Calculated properties

HfZr5In3N3 (Cm); GAM; density of states within about 0.4 eV of the Fermi energy 0.401 states/eV per atom
ordered V5In0.5Ga0.5 (No. 12), (100) in-plane biaxial strain of +2%; TM; density of states within about 0.4 eV of the Fermi energy 1.098 states/eV per atom; elastic strain energy 10.08 meV/atom; avg. in-plane stress (+ = tension) 5.288 GPa
B1 Pd2 (No. 58); optPBE-vdW; density of states within about 0.4 eV of the Fermi energy 0.281 states/eV per atom
ZrMg5 (P2/m); PBEsol; density of states within about 0.4 eV of the Fermi energy 0.667 states/eV per atom; largest normal-mode wavenumber at the simulation cell's Brillouin-zone center 273.6 cm⁻¹
ordered TiMoS2.5Se1.5 (No. 156); r2SCAN+D3(BJ); density of states within about 0.4 eV of the Fermi energy 0.249 states/eV per atom
α′-Ag3In; HSE06; density of states within about 0.4 eV of the Fermi energy 0.279 states/eV per atom
Mn2Pt3Cu (P4/mmm); LDA; density of states within about 0.4 eV of the Fermi energy 0.733 states/eV per atom; largest atomic spin magnetic moment 3.167 Bohr magnetons
Cr1 Fe2 Mn1 Zr2 (No. 12); r²SCAN (remark: doubtful); density of states within about 0.4 eV of the Fermi energy 0.866 states/eV per atom; near-E_F spin polarization 6.95 %; largest normal-mode wavenumber at the simulation cell's Brillouin-zone center 324.0 cm⁻¹; largest atomic spin magnetic moment 3.050 Bohr magnetons; excess enthalpy over a mechanical mixture of R-3m Zr2CrMn3 and R-3m Zr2CrFe3 -4.342 meV/atom
MnNi5 (P2/m); HSE06; density of states within about 0.4 eV of the Fermi energy 0.283 states/eV per atom; near-E_F spin polarization -24.58 %; largest atomic spin magnetic moment 3.985 Bohr magnetons
Ge1 Si9 Sn2 (No. 156), uniaxially strained by +1.2% along [0001]; r2SCAN-L; density of states within about 0.4 eV of the Fermi energy 0.121 states/eV per atom; elastic strain energy 1.822 meV/atom; axial stress under uniaxial loading (tensile positive) 2.167 GPa
La1 N1 Ni1 O1 (No. 47); HSE06; density of states within about 0.4 eV of the Fermi energy 0.117 states/eV per atom; largest normal-mode wavenumber at the simulation cell's Brillouin-zone center 702.3 cm⁻¹; excess enthalpy over a mechanical mixture of P4/mmm LaNiO2 and P4/mmm LaNiN2 -50.76 meV/atom
Cr1 N1 Ti2 (No. 164), keeping the Hf2CrN lattice; r²SCAN; density of states within about 0.4 eV of the Fermi energy 0.881 states/eV per atom; largest normal-mode wavenumber at the simulation cell's Brillouin-zone center 481.1 cm⁻¹; largest atomic spin magnetic moment 3.879 Bohr magnetons
Ru3RhSn8 (P422); TM; density of states within about 0.4 eV of the Fermi energy 0.570 states/eV per atom; excess enthalpy over a mechanical mixture of I4/mcm RuSn2 and I4/mcm RhSn2 -3.237 meV/atom
Pb1 S2 Se2 Ti1 (No. 156); r²SCAN; density of states within about 0.4 eV of the Fermi energy 0.232 states/eV per atom
Al1 Cu1 Pt2 (No. 127), keeping the Pt2PdAl lattice; r²SCAN; density of states within about 0.4 eV of the Fermi energy 0.364 states/eV per atom
Ru3 V5 (No. 65); PBEsol; density of states within about 0.4 eV of the Fermi energy 0.940 states/eV per atom
Ag1 Ca8 Pd3 (No. 89); HSE06; density of states within about 0.4 eV of the Fermi energy 0.520 states/eV per atom
Be4 O3 Te1 (No. 215); rMS-RPBEl; density of states within about 0.4 eV of the Fermi energy 0.140 states/eV per atom
Sr5CaAg4Zn2 (C2/m); HSE12; density of states within about 0.4 eV of the Fermi energy 0.659 states/eV per atom; excess enthalpy over a mechanical mixture of Cmmm Ca3Ag2Zn and Cmmm Sr3Ag2Zn 7.669 meV/atom
C3 Cd1 Li2 Ti6 (No. 8); HSE06 (remark: doubtful: the cells may be in different spin or electronic states, so their differences needn't come from the stated change); density of states within about 0.4 eV of the Fermi energy 0.391 states/eV per atom
AgPdSn (Amm2); HISS; density of states within about 0.4 eV of the Fermi energy 0.263 states/eV per atom
Ag1 Ba2 Ir1 N1 (No. 123); rev-vdW-DF2; density of states within about 0.4 eV of the Fermi energy 0.403 states/eV per atom
Cr2 V3 W7 (No. 71), +3.6% biaxial strain in (100), no Poisson relaxation; r2SCAN+SOC; density of states within about 0.4 eV of the Fermi energy 0.549 states/eV per atom
Au1 Nb4 (No. 87); HSE06; density of states within about 0.4 eV of the Fermi energy 0.719 states/eV per atom; largest normal-mode wavenumber at the simulation cell's Brillouin-zone center 235.3 cm⁻¹